First-principles data

Task: estimate the DFT (r2SCAN) result for AgAlP2S6 (space group Fdd2).
Answer: frequency of the most intense IR-active phonon 568 1/cm, IR intensity of the most intense mode 396 km/mol, total IR intensity 3537 km/mol and highest polar longitudinal optical phonon frequency 614 1/cm

Task: estimate the DFT (r2SCAN) result for Ce3Cu3Sb4 (space group I-43d) (T/K = 300).
Answer: cubic anharmonic force as a percentage of the harmonic force at classical thermal displacements 17, four-phonon scattering as a percentage of all scattering of heat-carrying phonons 6 and percentage of lattice thermal conductivity from wave-like tunnelling 10

Task: estimate the DFT (r2SCAN) result for Sc3Se2S2 (space group C2/m).
Answer: rms displacement of Sc along the a axis at 298 K 0.087 Å, rms displacement of Sc along the b axis at 298 K 0.085 Å, u_rms,∥c(Sc, 298 K) 0.085 Å, rms displacement of Se along the a axis at 298 K 0.084 Å, rms displacement of Se along the b axis at 298 K 0.089 Å and u_rms,∥c(Se, 298 K) 0.078 Å

Q: What does r2SCAN + SOC give for free carriers (electrons) in ordered HfSe1.5S1.5 (space group Pm) (remark: The undoped crystal's own electrons and holes change the coefficient by 10 μV/K or more up to 10¹⁹ per cm³ at 900 K, and the second set's often at heavier doping and lower temperature too. Those values hang on the gap, and on giving electrons and holes the same relaxation time. r2SCAN usually makes a gap too narrow. HSE06 gives these bands a gap of 1.21 eV)?
A: The (S²σ/τ)_max at T = 300 K is 26 ×10¹⁰ W/(m K² s), the (S²σ/τ)_max at T = 600 K is 60 ×10¹⁰ W/(m K² s) and the (S²σ/τ)_max at T = 900 K is 88 ×10¹⁰ W/(m K² s).

Task: estimate the HSE06 + SOC result for CuGaTeS (space group Cc).
Answer: undoped Seebeck coefficient along the best-conducting direction at 900 K -593 uV/K, intrinsic Seebeck coefficient along the second most conductive axis at 900 K -578 uV/K and intrinsic thermopower along the third most conductive direction at 900 K -456 uV/K

Task: estimate the hybrid DFT (HSE06) result for N 1s core-level photoemission in CuNbN2 (space group R-3m).
Answer: core-level binding energy referenced to the VBM 394.95 eV

Q: What does HSE06 + SOC give for cubic Mg2Ge?
A: The σ/τ at zero doping and T = 300 K is 0.00044 ×10¹⁸ per Ω m s, the σ/τ at zero doping and T = 600 K is 0.10 ×10¹⁸ per Ω m s and the σ/τ at zero doping and T = 900 K is 0.86 ×10¹⁸ per Ω m s.

Task: estimate the HSE06 + SOC result for positive charge carriers (holes) in orthorhombic BaF2 (space group Pnma) (remark: The holes are so heavy that they may hop rather than move in bands, which the calculation assumes).
Answer: Seebeck coefficient at 300 K and a carrier concentration of 1e+18 cm⁻³ 761 uV/K, Seebeck coefficient at 300 K and a carrier concentration of 1e+19 cm⁻³ 563 uV/K, Seebeck coefficient at 300 K and a carrier concentration of 1e+20 cm⁻³ 368 uV/K and Seebeck coefficient at 300 K and a carrier concentration of 1e+21 cm⁻³ 191 uV/K

Task: estimate the DFT (r2SCAN) result for ordered Sr0.5Ca0.5O2 (space group C2) (T/K = 300).
Answer: a-axis lattice thermal conductivity 5.9 W/mK, b-axis lattice thermal conductivity 5.5 W/mK and κL,c 5.0 W/mK

Q: What does DFT (r2SCAN) give for LiGaGe-type LiZnSb?
A: The second-order elastic constant C11 is 99.9 GPa, the second-order elastic constant C12 is 43.0 GPa, the second-order elastic constant C13 is 18.0 GPa, the second-order elastic constant C33 is 106 GPa and the second-order elastic constant C44 is 28.3 GPa.

Task: estimate the DFT (r2SCAN) result for Mg3ZnO4 (space group P-43m).
Answer: vibrational Helmholtz energy A_vib at 50 K 72 meV per atom, vibrational Helmholtz energy A_vib at 100 K 71 meV per atom, vibrational Helmholtz energy A_vib at 200 K 64 meV per atom, vibrational Helmholtz energy A_vib at 298 K 51 meV per atom, vibrational Helmholtz energy A_vib at 600 K -26 meV per atom and vibrational Helmholtz energy A_vib at 1000 K -182 meV per atom

Task: estimate the HSE06 + SOC result for free carriers (electrons) in InAlS3 (space group Cmc21).
Answer: Seebeck coefficient at 600 K and a carrier concentration of 1e+18 cm⁻³ -467 uV/K, Seebeck coefficient at 600 K and a carrier concentration of 1e+19 cm⁻³ -276 uV/K, Seebeck coefficient at 600 K and a carrier concentration of 1e+20 cm⁻³ -138 uV/K and Seebeck coefficient at 600 K and a carrier concentration of 1e+21 cm⁻³ -101 uV/K